Relaxed structures from a DFT study of C on P's site at the In core of the 30° Shockley partial in InP (F-43m)

They can include metastable forms and reference structures, such as a clean host or a free molecule. Learned potentials proposed many of the starting structures, and made any amorphous part.

The defect in the dipole's cell (CIn288P287, charge +3), relaxed in r2SCAN:
576
Lattice="22.3452 -20.4671 0.9988 21.172 20.4671 -0.9253 0 0 16.707" pbc="T T T"
P 13.005 9.783 -0.398
P 27.516 9.787 -0.251
In 15.43 10.633 -0.284
In 29.917 10.636 -0.34
P 15.455 13.207 -0.277
P 17.897 6.392 -0.221
P 25.15 6.379 -0.177
In 20.314 7.23 -0.181
In 27.548 7.24 -0.241
P 20.284 9.786 -0.209
In 22.698 10.631 -0.201
P 22.698 13.187 -0.174
In 17.886 14.042 -0.191
In 25.105 14.037 -0.204
P 22.818 2.97 -0.084
In 17.972 3.839 -0.143
In 25.212 3.828 -0.1
P 17.948 16.608 -0.115
P 25.125 16.592 -0.129
In 20.38 17.473 -0.082
In 15.864 0.444 0.043
In 30.154 0.509 0.032
P 13.525 -0.477 0.141
P 20.558 -0.426 0.058
P 27.813 -0.444 0.085
In 22.962 0.42 0.058
P 25.586 -3.838 0.222
In 20.71 -2.978 0.181
In 13.551 -3.031 0.291
In 28 -2.999 0.274
P 30.522 -7.242 0.408
P 32.969 -3.767 0.411
In 11.178 -6.56 0.478
In 32.939 -6.367 0.503
P 11.228 -4.047 0.489
P 8.743 -7.291 0.617
In 6.346 -3.01 0.73
In 35.417 -3.014 0.795
P 6.383 -0.447 0.862
In 4.049 0.466 0.975
P 35.689 -0.442 1.105
P 42.901 -0.43 1.065
In 40.509 0.443 1.108
P 4.398 3 1.231
In 6.855 3.826 1.299
P 6.916 6.383 1.419
In 35.97 3.936 1.454
P 35.974 6.469 1.522
P 9.97 -0.635 1.627
In 33.547 0.695 1.641
P 33.542 3.172 1.62
In 9.356 7.19 1.621
P 11.893 2.92 1.719
In 31.167 7.258 1.689
P 31.146 9.805 1.725
In 11.791 10.646 1.673
P 14.245 6.381 1.77
P 28.771 6.406 1.844
P 16.651 9.792 1.816
In 26.311 10.633 1.845
In 14.304 3.822 1.851
In 28.835 3.864 1.881
P 21.529 6.381 1.916
In 16.668 7.23 1.855
In 23.937 7.23 1.909
P 23.905 9.784 1.887
In 19.073 10.632 1.876
P 19.088 13.194 1.899
P 26.305 13.186 1.872
In 21.506 14.045 1.922
P 19.192 2.98 1.969
P 26.454 2.976 1.984
In 21.601 3.827 1.993
P 21.559 16.605 2.001
In 23.974 17.469 1.984
In 12.242 0.409 2.143
In 26.585 0.429 2.149
P 19.492 -17.471 2.24
In 21.919 -16.613 2.216
P 16.96 -0.422 2.192
P 24.199 -0.438 2.153
P 31.396 -0.43 2.175
In 19.361 0.432 2.151
P 21.997 -14.058 2.318
In 24.418 -13.211 2.332
In 22 -6.386 2.344
P 21.938 -3.831 2.274
In 17.108 -2.974 2.301
In 24.348 -2.991 2.293
In 17.212 -13.166 2.373
P 24.442 -10.65 2.369
P 17.206 -10.621 2.413
In 19.617 -9.78 2.367
In 26.864 -9.813 2.421
P 19.589 -7.227 2.355
P 26.86 -7.247 2.397
In 14.756 -6.395 2.441
P 14.714 -3.841 2.405
P 29.251 -3.837 2.391
In 29.28 -6.411 2.478
In 9.961 -3.1 2.471
In 31.672 -2.997 2.454
P 31.722 -10.697 2.569
In 12.376 -9.803 2.557
P 12.359 -7.26 2.603
P 34.159 -7.236 2.615
In 7.536 -6.439 2.712
In 36.593 -6.423 2.811
P 7.558 -3.889 2.769
In 7.813 0.426 2.796
P 36.647 -3.846 2.884
In 39.095 -3.012 2.979
P 2.95 -0.438 3.079
In 0.564 0.44 3.12
P 39.29 -0.447 3.184
In 36.946 0.492 3.215
P 8.128 2.925 3.373
P 37.099 3.025 3.529
In 34.789 7.289 3.636
In 10.589 3.716 3.746
P 10.581 6.302 3.732
In 32.334 3.957 3.763
P 32.374 6.477 3.79
In 12.999 7.2 3.841
P 13.004 9.778 3.78
In 29.935 10.648 3.823
In 27.556 7.248 3.937
P 27.53 9.797 3.924
In 15.429 10.625 3.898
P 15.455 13.196 3.909
P 15.533 2.973 3.977
P 30.006 3.006 4.006
In 17.958 3.822 4.04
P 17.889 6.381 3.958
P 25.16 6.383 3.997
In 20.308 7.227 3.997
P 20.285 9.786 3.969
In 22.7 10.636 3.977
P 22.711 13.197 4.003
In 17.883 14.035 3.989
In 25.123 14.054 3.973
P 25.183 16.615 4.048
P 22.835 2.975 4.087
In 25.232 3.833 4.065
P 17.939 16.6 4.068
In 20.367 17.461 4.098
P 20.602 -0.431 4.229
In 15.669 0.428 4.242
In 22.993 0.426 4.231
In 30.143 0.477 4.236
P 23.11 -17.472 4.303
In 25.541 -16.616 4.322
P 27.796 -0.454 4.262
In 18.348 -16.592 4.356
P 25.619 -14.059 4.425
In 20.807 -13.192 4.413
P 23.212 -7.237 4.44
In 18.383 -6.385 4.447
P 18.326 -3.832 4.383
P 25.576 -3.843 4.399
In 20.727 -2.983 4.357
P 13.227 -0.432 4.367
P 18.391 -14.041 4.451
In 28.047 -13.222 4.499
P 28.082 -10.657 4.521
P 20.815 -10.637 4.454
In 16.007 -9.784 4.513
In 23.231 -9.795 4.455
P 15.979 -7.237 4.512
In 25.629 -6.405 4.473
In 13.478 -2.982 4.472
In 27.99 -3.01 4.453
P 13.605 -10.645 4.609
In 30.51 -9.825 4.638
P 30.522 -7.244 4.585
P 32.968 -3.775 4.59
In 11.115 -6.351 4.664
In 32.941 -6.376 4.681
P 11.059 -3.763 4.682
P 8.74 -7.268 4.789
In 6.431 -3.004 4.9
In 35.418 -3.019 4.969
P 6.718 -0.442 4.989
In 4.272 0.425 5.121
P 35.693 -0.44 5.279
P 42.859 -0.443 5.251
In 40.486 0.445 5.296
P 4.428 2.979 5.398
In 6.874 3.808 5.457
In 35.981 3.951 5.647
P 6.925 6.372 5.583
P 35.981 6.477 5.722
In 33.549 0.688 5.83
In 9.359 7.189 5.79
P 11.842 2.886 5.926
P 33.558 3.169 5.883
In 31.151 7.288 5.896
P 31.142 9.826 5.907
In 11.791 10.646 5.85
In 14.276 3.792 6.039
P 14.231 6.358 5.952
P 28.766 6.406 6.027
In 16.657 7.217 6.033
P 16.646 9.782 5.997
In 26.312 10.626 6.02
P 19.204 2.981 6.141
In 28.798 3.864 6.097
P 21.533 6.38 6.09
In 23.941 7.226 6.085
P 23.906 9.779 6.062
In 19.069 10.628 6.053
P 19.088 13.191 6.077
P 26.3 13.177 6.052
In 21.507 14.045 6.096
In 23.978 17.478 6.144
P 26.429 2.969 6.172
In 21.614 3.827 6.166
P 21.562 16.605 6.173
P 16.98 -0.43 6.29
P 24.192 -0.441 6.342
In 19.374 0.431 6.288
In 26.579 0.422 6.337
P 19.508 -17.472 6.437
In 21.928 -16.607 6.404
P 31.398 -0.435 6.363
P 21.996 -14.053 6.497
In 24.414 -13.2 6.511
P 24.442 -10.643 6.546
In 19.618 -9.778 6.549
P 19.586 -7.226 6.541
In 21.998 -6.388 6.525
P 14.715 -3.849 6.531
P 21.936 -3.832 6.46
In 17.107 -2.981 6.458
In 24.344 -2.994 6.474
In 17.223 -13.163 6.556
P 17.206 -10.618 6.6
In 26.864 -9.81 6.602
P 26.859 -7.246 6.574
In 14.762 -6.401 6.598
P 29.248 -3.839 6.568
In 31.671 -3.008 6.634
In 12.106 0.402 6.563
P 31.723 -10.698 6.744
In 12.38 -9.81 6.69
P 12.363 -7.268 6.69
In 29.28 -6.414 6.655
P 34.158 -7.237 6.795
In 7.534 -6.461 6.901
In 9.927 -3.1 6.911
In 36.591 -6.42 6.991
P 7.53 -3.913 6.989
P 36.643 -3.843 7.064
In 39.093 -3.013 7.161
P 2.975 -0.426 7.175
In 7.675 0.442 7.221
In 0.58 0.44 7.252
P 39.285 -0.449 7.373
In 36.942 0.49 7.41
P 8.085 2.961 7.573
P 9.93 -0.627 7.735
P 37.1 3.021 7.714
In 34.781 7.322 7.831
In 10.558 3.737 7.941
P 10.572 6.317 7.911
In 32.338 3.965 8.03
P 32.372 6.486 7.98
In 12.995 7.205 8.018
P 13.004 9.782 7.958
In 29.922 10.625 8.018
P 15.562 2.977 8.149
P 17.898 6.391 8.133
In 27.549 7.236 8.125
P 20.285 9.786 8.145
P 27.519 9.783 8.104
In 15.429 10.632 8.076
P 15.455 13.205 8.09
In 25.106 14.036 8.149
P 30.008 3.008 8.196
In 17.974 3.839 8.209
P 25.152 6.376 8.178
In 20.315 7.229 8.172
In 22.699 10.63 8.152
P 22.698 13.186 8.18
In 17.886 14.042 8.166
P 17.947 16.608 8.248
P 25.126 16.59 8.225
P 22.828 2.971 8.272
In 25.226 3.825 8.263
In 20.379 17.473 8.274
P 27.802 -0.455 8.441
P 20.561 -0.425 8.412
In 15.864 0.444 8.396
In 22.965 0.42 8.414
In 30.147 0.478 8.43
P 23.118 -17.474 8.484
In 18.348 -16.594 8.545
In 25.551 -16.618 8.488
In 20.711 -2.977 8.535
P 13.525 -0.477 8.494
P 25.623 -14.061 8.593
P 18.393 -14.044 8.634
In 20.807 -13.193 8.595
P 20.818 -10.639 8.632
In 23.233 -9.796 8.635
P 23.215 -7.238 8.618
In 18.37 -6.377 8.627
P 18.304 -3.822 8.562
P 25.578 -3.843 8.577
In 13.551 -3.032 8.644
In 27.991 -3.011 8.632
In 28.054 -13.234 8.667
P 28.084 -10.666 8.696
In 15.994 -9.772 8.694
P 15.961 -7.222 8.694
In 25.631 -6.404 8.652
P 13.58 -10.604 8.79
In 30.51 -9.829 8.815
P 30.52 -7.247 8.763
In 11.179 -6.562 8.831
P 11.228 -4.048 8.842
P 32.964 -3.775 8.769
In 32.938 -6.375 8.861
P 8.745 -7.3 8.97
In 6.347 -3.012 9.081
In 35.413 -3.011 9.15
P 6.383 -0.448 9.215
In 4.05 0.466 9.329
P 42.902 -0.431 9.422
P 35.683 -0.436 9.464
In 40.511 0.444 9.475
P 4.399 3 9.586
In 6.855 3.826 9.653
In 35.973 3.936 9.838
P 6.916 6.383 9.774
P 35.976 6.469 9.897
P 9.97 -0.636 9.979
In 33.547 0.702 10.026
In 9.356 7.191 9.975
In 11.791 10.648 10.029
P 11.893 2.92 10.071
P 33.553 3.179 10.139
P 14.245 6.381 10.124
In 31.161 7.267 10.106
P 31.145 9.811 10.096
In 14.305 3.822 10.203
P 28.769 6.403 10.211
In 16.668 7.229 10.209
P 16.652 9.791 10.172
P 23.906 9.782 10.24
In 19.074 10.632 10.23
In 26.312 10.633 10.2
P 26.306 13.185 10.224
P 19.193 2.98 10.321
In 21.602 3.826 10.346
In 28.836 3.862 10.312
P 21.53 6.38 10.269
In 23.938 7.229 10.265
P 19.09 13.194 10.254
In 21.507 14.045 10.275
In 23.975 17.469 10.337
P 26.455 2.974 10.359
P 21.559 16.604 10.355
P 16.96 -0.421 10.546
P 24.201 -0.438 10.51
In 12.242 0.409 10.496
In 19.362 0.431 10.505
In 26.59 0.427 10.516
P 19.493 -17.471 10.633
In 21.919 -16.613 10.585
P 21.938 -3.831 10.629
In 24.347 -2.992 10.65
P 31.395 -0.428 10.55
P 21.997 -14.058 10.676
In 17.213 -13.166 10.733
In 24.418 -13.211 10.688
P 24.442 -10.651 10.725
In 19.617 -9.78 10.722
P 19.588 -7.227 10.71
In 21.999 -6.386 10.699
P 29.246 -3.838 10.746
In 17.108 -2.974 10.656
P 17.206 -10.62 10.768
In 26.864 -9.813 10.776
P 26.858 -7.248 10.751
In 14.756 -6.395 10.796
In 29.279 -6.412 10.832
P 14.714 -3.841 10.759
In 9.961 -3.1 10.824
In 31.666 -2.997 10.81
P 31.723 -10.696 10.925
In 12.377 -9.804 10.915
P 12.359 -7.26 10.956
P 34.158 -7.234 10.974
In 7.537 -6.44 11.063
P 7.559 -3.889 11.121
In 7.814 0.426 11.148
In 36.587 -6.405 11.171
P 36.631 -3.824 11.252
In 39.083 -3.003 11.336
P 2.951 -0.438 11.433
P 39.273 -0.439 11.539
In 0.565 0.44 11.477
In 36.931 0.516 11.601
P 8.13 2.925 11.726
P 37.039 3.042 11.947
In 34.775 7.292 12.017
In 10.591 3.717 12.099
P 10.582 6.303 12.086
P 13.005 9.779 12.135
P 32.38 6.435 12.175
In 13 7.201 12.194
In 29.929 10.661 12.186
P 15.532 2.973 12.33
P 17.89 6.38 12.311
In 20.308 7.226 12.35
In 27.555 7.249 12.304
P 20.286 9.785 12.321
P 27.528 9.799 12.28
In 15.429 10.63 12.251
In 22.7 10.636 12.33
P 15.454 13.202 12.261
In 17.882 14.04 12.341
In 25.124 14.055 12.325
P 22.829 2.974 12.444
P 30.066 3.019 12.4
In 17.957 3.821 12.392
In 25.223 3.833 12.43
In 32.465 3.901 12.431
P 25.157 6.384 12.354
P 22.713 13.197 12.356
P 17.936 16.604 12.42
P 25.184 16.616 12.4
In 20.364 17.463 12.451
P 20.601 -0.432 12.584
P 27.811 -0.447 12.624
In 15.668 0.428 12.595
In 22.992 0.425 12.587
In 30.161 0.49 12.633
P 23.116 -17.473 12.665
In 18.293 -16.596 12.737
In 25.544 -16.615 12.679
P 18.326 -3.833 12.737
In 20.726 -2.984 12.712
P 13.227 -0.431 12.721
P 25.621 -14.058 12.78
P 18.385 -14.045 12.81
In 20.8 -13.195 12.77
P 20.813 -10.639 12.809
In 23.229 -9.795 12.81
P 23.213 -7.236 12.794
In 18.382 -6.386 12.802
In 25.631 -6.402 12.829
P 25.581 -3.84 12.755
In 13.478 -2.981 12.825
In 27.995 -3.002 12.813
In 28.048 -13.219 12.853
P 28.084 -10.654 12.875
In 16.006 -9.786 12.871
P 15.979 -7.239 12.867
P 30.522 -7.239 12.939
P 32.962 -3.765 12.942
P 13.604 -10.643 12.965
In 30.511 -9.82 12.993
In 32.939 -6.363 13.037
In 11.115 -6.348 13.017
P 11.059 -3.76 13.035
P 8.737 -7.257 13.144
In 6.432 -3.003 13.251
In 35.39 -2.947 13.325
P 6.72 -0.442 13.342
In 4.274 0.425 13.474
P 35.596 -0.361 13.629
P 42.853 -0.442 13.604
In 40.479 0.446 13.648
P 4.434 2.979 13.751
In 6.878 3.809 13.81
P 6.927 6.373 13.936
In 35.668 3.882 14.034
P 35.953 6.424 14.08
In 9.36 7.192 14.143
In 33.549 1.033 14.182
C 33.571 3.178 14.214
In 11.793 10.651 14.203
P 11.843 2.886 14.279
P 14.232 6.358 14.305
In 31.162 7.301 14.253
P 16.648 9.782 14.347
P 31.139 9.837 14.262
In 14.276 3.792 14.393
P 21.53 6.381 14.444
P 28.774 6.404 14.381
In 16.657 7.217 14.385
In 23.937 7.228 14.438
P 23.904 9.781 14.416
In 19.07 10.628 14.405
In 26.309 10.63 14.374
P 19.09 13.192 14.427
P 26.299 13.181 14.406
In 21.508 14.045 14.448
P 19.198 2.98 14.494
P 26.428 2.971 14.529
In 21.605 3.828 14.519
In 28.804 3.853 14.464
P 21.563 16.606 14.524
In 23.979 17.478 14.497
P 16.979 -0.43 14.643
In 19.372 0.431 14.641
P 24.192 -0.441 14.696
P 31.495 -0.355 14.724
In 26.579 0.425 14.691
P 19.5 -17.472 14.791
In 21.92 -16.606 14.757
P 21.936 -3.835 14.814
In 17.107 -2.981 14.811
In 24.345 -2.995 14.828
P 21.996 -14.052 14.851
In 17.187 -13.196 14.91
In 24.415 -13.197 14.865
P 24.445 -10.639 14.9
In 19.606 -9.79 14.903
P 19.583 -7.235 14.894
P 26.87 -7.234 14.928
In 21.995 -6.392 14.879
P 14.715 -3.848 14.885
P 29.275 -3.809 14.922
In 12.107 0.403 14.916
P 17.196 -10.642 14.954
In 12.378 -9.804 15.044
In 26.868 -9.801 14.955
P 12.363 -7.262 15.043
In 14.762 -6.4 14.952
In 29.291 -6.389 15.008
In 31.697 -2.937 14.983
P 31.725 -10.695 15.097
P 34.159 -7.231 15.146
In 7.531 -6.453 15.255
In 36.588 -6.401 15.335
P 7.529 -3.907 15.343
In 9.927 -3.098 15.265
P 36.634 -3.82 15.401
In 39.086 -3.003 15.511
P 2.975 -0.426 15.527
In 0.58 0.44 15.602
In 7.675 0.442 15.574
P 39.267 -0.441 15.721
In 36.917 0.497 15.735
P 8.086 2.961 15.927
P 37.043 3.03 16.021
In 32.495 3.884 16.036
P 9.93 -0.626 16.09
In 34.765 7.328 16.159
In 10.559 3.737 16.295
P 10.573 6.317 16.264
P 32.387 6.427 16.299
In 12.996 7.205 16.371
P 15.561 2.977 16.504
P 30.101 3.039 16.517
P 23.123 -17.474 16.829
In 25.554 -16.617 16.838
In 18.295 -16.597 16.873
P 25.625 -14.06 16.945
In 20.8 -13.196 16.945
P 18.304 -3.823 16.915
P 18.386 -14.048 16.983
In 28.056 -13.231 17.02
P 28.086 -10.663 17.049
P 20.817 -10.641 16.985
In 15.993 -9.775 17.043
In 23.232 -9.796 16.987
P 15.961 -7.224 17.046
P 23.218 -7.237 16.97
In 18.37 -6.378 16.979
In 25.634 -6.4 17.004
P 13.579 -10.599 17.142
In 30.511 -9.824 17.167
